First-principles data

We ran PBEsol on SrLa2ZrO6 in P21/c and found that its mean distance from the Sr site to its 4 nearest neighbours is 2.364 Å.